Crystal  Space group  System  Theory  Remark  Result
Cu2CdGeTeSe3  Cm  -  Boltzmann equation in r2SCAN+rVV10  -  proportion of κ_lat due to interband phonon tunnelling at 300 K (r2SCAN with vdW interactions) 2.69 %; lattice thermal conductivity anisotropy ratio κ_max/κ_min at 300 K (BTE, r2SCAN) 1.22; smallest eigenvalue of the κ_L tensor at 300 K (r2SCAN-BTE) 3.30 W/m·K; mean phonon Γ/ω (r2SCAN+vdW, 300 K) 3.2 %; r2SCAN BTE lattice thermal conductivity at 300 K, averaged over x, y and z 3.74 W/m·K
KCu2TaS4  Ama2  bands: hse06, direction: fastest, kelvin: 300, field: 100, length: 50, screening: 0.0301  ensemble Monte Carlo (on r2SCAN's valleys corrected by HSE06, with an input set by hand)  with an input chosen by hand, with couplings borrowed from higher states  peak drift velocity v_p of electrons 0.30 10⁷ cm/s; field required for 90% of maximum electron velocity 280 kV/cm; v_drift (electrons, F = 100 kV/cm) 0.16 10⁷ cm/s; average electron energy at 100 kV/cm 0.056 eV; mean electron velocity over the first 50 nm of travel (E = 100 kV/cm) 0.15 10⁷ cm/s; MC-simulated electron mobility μ_n along the applied field 18 cm²/(V s)
ilmenite ZnSnO3  -  -  HSE06  -  κ_L along a at 300 K (HSE06, BTE) 6.88 W/m·K; κ_lat along the b axis at 300 K from the phonon Boltzmann equation in HSE06 6.88 W/m·K; c-axis lattice thermal conductivity at 300 K from the Boltzmann transport equation with HSE06 4.75 W/m·K; phonon mean free path at which the normalized cumulative κ_L reaches 0.5 (BTE with HSE06, T = 300 K) 34.2 nm; orientation-averaged phonon thermal conductivity at 300 K excluding phonon-isotope scattering (BTE with the HSE06 hybrid functional) 6.24 W/m·K; four-phonon scattering fraction for heat-carrying phonons at 300 K (BTE, HSE06) 15.9 %
Ni2GeO4  Fd-3m  -  Meep, on r2SCAN+U with the gap of HSE06  -  extinction ratio of the wire grid at 248 nm 2.6 dB; wire-grid polarizer transmittance at 248 nm 91 %
SrAu3In3  Pmmn  -  r2SCAN  -  density 10.35 g/cm^3; formation energy ΔE_cp relative to the most competing phases -24 meV per atom; E_coh per atom 3.30 eV atom⁻¹; total density of states (TDOS) at E_F 0.34 per eV per atom
Tb2RhIr (211) surface  Fm-3m  -  r2SCAN  -  specific surface energy 1.57 J m-2
Sr2GaSbO6  R-3  (2-1-13) surface  r2SCAN  -  specific surface energy 1.46 J m-2
Cu6SnWS8  F-43m  -  r2SCAN  -  formation energy -0.49 eV atom⁻¹